First-principles data

Pna21 MgSiN2(010) on 4H SiC(11-20); r2SCAN+rVV10; interface separation energy: 4.23 J/m²; shortest interatomic distance across the interface: 1.79 Å; dipole-induced potential shift at the interface: -1.91 eV
Ga(001) (Cmce) contact on MgI2(01-11) (P-3m1); r2SCAN+rVV10 with HSE06 band edges (remark: this method failed a lab check: a barrier's change between two metals on one substrate); electron Schottky barrier: 2.04 eV; hole Schottky barrier: 2.10 eV
Fm-3m NaCl(100) on Pca21 Bi2MoO6(100), fit 2; r2SCAN+rVV10; interface separation energy: 0.552 J/m²; shortest interatomic distance across the interface: 2.22 Å; dipole-induced potential shift at the interface: -0.923 eV
HfSi gate on ZrO2; r2SCAN with HSE06 band edges (remark: a learned potential made the glass; doubtful); hole Schottky barrier: 4.12 eV